According to DFT (PBEsol), Al2ScZn (space group F-43m, #216) has a DOS within ~0.2 eV of EF of 0.689 states/eV per atom, an orientationally averaged unscreened plasma frequency of 6.874 eV and a directionally averaged resistivity–mean free path product of 7.368 10⁻¹⁶ Ω m².

At the vdW-DF-cx level, LuCuGa (space group P6_3/mmc, #194) shows a DOS within ~0.2 eV of EF of 0.523 states/eV per atom.

At the HSE06 hybrid DFT level, Sn2GePb5 (space group Pm) (+4.5% biaxial strain in the (001) plane) shows a DOS within ~0.2 eV of EF of 0.174 states/eV per atom, an elastic strain energy of 31.49 meV/atom and a mean biaxial stress (tension positive) of 2.756 GPa.

According to mBEEF, ScGe2 (space group Cmcm) (-1% biaxial strain in the (001) plane) has a DOS within ~0.2 eV of EF of 0.364 states/eV per atom, an elastic strain energy of 7.634 meV/atom and a mean biaxial stress (tension positive) of -1.716 GPa.

At the r2SCAN meta-GGA level, ZnNi2AuN (space group P4/mmm, #123) (in the unit cell of MgNi2AuN) shows a DOS within ~0.2 eV of EF of 0.594 states/eV per atom, a largest atomic spin magnetic moment of 0.000 μ_B, an orientationally averaged unscreened plasma frequency of 3.444 eV, an in-plane Drude plasma frequency of 3.192 eV, a Drude plasma energy ħω_p along the c axis of 3.901 eV and a directionally averaged resistivity–mean free path product of 13.14 10⁻¹⁶ Ω m².

At the DFT-LDA level, Sc2TiSiC (space group P4/mmm, #123) shows a DOS within ~0.2 eV of EF of 0.671 states/eV per atom.

At the HSEsol level, Cs2NaZnF6 (space group Fm-3m) (remark: doubtful: the average over energy may be far from the value at the Fermi level itself, and can even change the other way) shows a DOS within ~0.2 eV of EF of 0.833 states/eV per atom.

According to LAK, C15b Laves phase CaMgNi4 has a DOS within ~0.2 eV of EF of 1.092 states/eV per atom.

According to HSE06 hybrid DFT, rock-salt LaO (space group Fm-3m) (-3% biaxial strain in the (001) plane) has a DOS within ~0.2 eV of EF of 0.387 states/eV per atom and an avg. Fermi velocity vF of 9.142 10⁵ m/s.

According to r2SCAN meta-GGA, NbInSn (space group Cmcm, #63) (in the unit cell of ZrInSn) has a DOS within ~0.2 eV of EF of 0.375 states/eV per atom.

At the optB88-vdW level, Hf2TiTe6 (space group P-3m1, #164) (+2% equibiaxial strain in (0001), other strain components zero) shows a DOS within ~0.2 eV of EF of 0.382 states/eV per atom.

According to SG4, TiPtCu (space group P4/nmm, #129) has a DOS within ~0.2 eV of EF of 0.413 states/eV per atom.

At the HSE06 hybrid DFT level, TaPd2Al (space group P4/mmm, #123) shows a DOS within ~0.2 eV of EF of 0.469 states/eV per atom, an avg. Fermi velocity vF of 6.524 10⁵ m/s, a Hill-averaged shear modulus GH of 76.10 GPa, a VRH Young's modulus of 202.0 GPa, a C11 of 269.9 GPa and a C12 of 140.7 GPa.

At the v2-sregTM level, Ti2MoNi (space group Fm-3m) (on the lattice of Ti2MoAl) shows a DOS within ~0.2 eV of EF of 0.584 states/eV per atom, an avg. Fermi velocity vF of 3.041 10⁵ m/s and a largest atomic spin magnetic moment of 0.001 μ_B.

At the r2SCAN meta-GGA level, Y2ZrN3 (space group I4/mmm, #139) shows a DOS within ~0.2 eV of EF of 0.181 states/eV per atom, a Hill-averaged shear modulus GH of 144.3 GPa, a VRH Young's modulus of 346.7 GPa, a C11 of 378.6 GPa, a C12 of 112.0 GPa and a C13 of 89.59 GPa.

According to optB88-vdW, Mg2Pd3Ga (space group P-3m1, #164) (in the unit cell of Mg2Pd3Sn) has a DOS within ~0.2 eV of EF of 0.415 states/eV per atom.

According to r2SCAN meta-GGA, YAu5As (space group P4/mmm, #123) has a DOS within ~0.2 eV of EF of 0.398 states/eV per atom.

At the DFT (PBEsol) level, ZrAg5Ga (space group P4/mmm, #123) shows a DOS within ~0.2 eV of EF of 0.804 states/eV per atom.

At the WC level, Ru5Ge (space group P-3m1, #164) shows a DOS within ~0.2 eV of EF of 1.183 states/eV per atom.

According to DFT-LDA, ScZrRuPt (space group F-43m, #216) (+2% (001) biaxial strain) has a DOS within ~0.2 eV of EF of 0.628 states/eV per atom, an avg. Fermi velocity vF of 4.915 10⁵ m/s and a mean biaxial stress (tension positive) of 1.641 GPa.

According to r2SCAN meta-GGA, W2RuNi (space group Pmm2, #25) (remark: doubtful: the average over energy may be far from the value at the Fermi level itself, and can even change the other way) has a DOS within ~0.2 eV of EF of 0.873 states/eV per atom.

According to r2SCAN meta-GGA, Sr2Au2ZnSi5 (space group Amm2) (-1% uniaxial strain along [100]) has a DOS within ~0.2 eV of EF of 0.349 states/eV per atom, an elastic strain energy of 0.516 meV/atom and a tension-positive uniaxial stress of -0.713 GPa.

According to BLYP, Zr6AgGa (space group Pm-3, #200) has a DOS within ~0.2 eV of EF of 1.008 states/eV per atom.

At the revTPSS level, TiPdCuAu (space group I-4m2, #119) shows a DOS within ~0.2 eV of EF of 0.666 states/eV per atom, an avg. Fermi velocity vF of 2.586 10⁵ m/s, a spin polarisation in the vicinity of the Fermi level of 39.92 % and a largest atomic spin magnetic moment of 0.361 μ_B.